Simulation summary

At the HSE06+D3 level, BiNO2F6 [Cmmm] (at 3 GPa) (remark: without LO-TO splitting) shows a top zone-centre optical mode of 2612 cm-1.
At the PBEsol level, CoAl5 [Pmmm] shows a density of states N(E) averaged over approximately EF ± 0.2 eV of 0.449 states/eV per atom, a GH of 45.26 GPa, a Hill-averaged Young's modulus of 119.5 GPa, a Poisson's ratio νH in the Hill approximation of 0.320, a longitudinal acoustic velocity (polycrystalline average) of 6.763 km s⁻¹ and a polycrystalline transverse sound velocity of 3.478 km s⁻¹.